Computed values

r2SCAN gives LaAg3 (space group P63/mmc) a spectral width of the indefinite-permittivity range of 0.00 eV and a mean ε2 over 800–2500 nm (interband only, no Drude term) of 39.
r2SCAN predicts that NiCu3Zn4 (space group P4/mmm) has a spectral width of the indefinite-permittivity range of 0.00 eV and a mean ε2 over 800–2500 nm (interband only, no Drude term) of 19.
r2SCAN predicts that Rh6IrAl (space group P4/mmm) has a spectral width of the indefinite-permittivity range of 0.00 eV and a mean ε2 over 800–2500 nm (interband only, no Drude term) of 92.
r2SCAN+rVV10 predicts that Ca2Sb (space group P4/nmm) has a spectral width of the indefinite-permittivity range of 0.00 eV and a mean ε2 over 800–2500 nm (interband only, no Drude term) of 3.5.
r2SCAN gives Ca2Pd3Bi (space group R-3m) a spectral width of the indefinite-permittivity range of 0.00 eV and a mean ε2 over 800–2500 nm (interband only, no Drude term) of 37.
r2SCAN gives Y5Bi (space group Cmmm) a spectral width of the indefinite-permittivity range of 0.00 eV and a mean ε2 over 800–2500 nm (interband only, no Drude term) of 35.
r2SCAN predicts that IrRuCaP2 (space group I-4m2) has a spectral width of the indefinite-permittivity range of 0.00 eV and a mean ε2 over 800–2500 nm (interband only, no Drude term) of 21.
r2SCAN predicts that NbTa2B6 (space group P6/mmm) has a spectral width of the indefinite-permittivity range of 0.00 eV and a mean ε2 over 800–2500 nm (interband only, no Drude term) of 26.